HSE06 hybrid DFT gives the point defect Hg_Hf in m-HfO2 (charge -1, spin 1/2, about C1 symmetry, nucleus: Hf with 7 O at 2.05 to 2.26 Å, 2.08 Å from the atom with the most spin) (remark: the isotropic part lacks core polarization) a ¹⁷⁷Hf A-tensor eigenvalue of smallest magnitude of -13.1 MHz, an intermediate-magnitude principal value of the ¹⁷⁷Hf hyperfine tensor of -16.6 MHz and a ¹⁷⁷Hf HFC principal value A_ii (greatest in magnitude) of -17.1 MHz.